First-principles data

Compound & Symmetry & Method & WF [eV] \\
\hline
Mn$_3$RuAl$_4$(1 0 0) surface & Pmma & r2SCAN meta-GGA & 4.74 \\
LaPt$_2$Si$_2$(1 1 1) surface & P4/nmm & r2SCAN meta-GGA & 3.92 \\